{"compound": "(001)-oriented anatase HfO2 surface", "space_group": "I4_1/amd", "system": "d_slab = 7.9 Å", "method": "DFT-PBE", "average nearest-neighbor distance [Å]": 2.068, "vertical distance between the film's topmost and bottommost nuclei [Å]": 6.297, "shortest nearest-neighbor distance [Å]": 2.061}